- Y3VO6 (space group Ibca): r2SCAN with independent particles and HSE06's gap Abbe number Vd 37.3, polarization anisotropy of the absorption onset 0.04 eV, ion-clamped dielectric constant within the independent-particle approximation (IPA) 3.65, theoretical maximum solar cell efficiency for a film 30 nm thick 0.2 %, absorption coefficient at 589 nm 0.00 per μm
- ordered BaZr0.75Ti0.25O3 (space group P4/mmm): r2SCAN with independent particles and HSE06's gap Abbe number Vd 28.0, polarization anisotropy of the absorption onset 0.79 eV, ion-clamped dielectric constant within the independent-particle approximation (IPA) 4.37, theoretical maximum solar cell efficiency for a film 500 nm thick 0.8 %, absorption coefficient at 589 nm 0.00 per μm
- KYW2O8 (potassium yttrium double tungstate) (space group C2/m): r2SCAN with independent particles and HSE06's gap Abbe number Vd 31.8, polarization anisotropy of the absorption onset 0.12 eV, ion-clamped dielectric constant within the independent-particle approximation (IPA) 4.12, theoretical maximum solar cell efficiency for a film 500 nm thick 0.0 %, absorption coefficient at 589 nm 0.00 per μm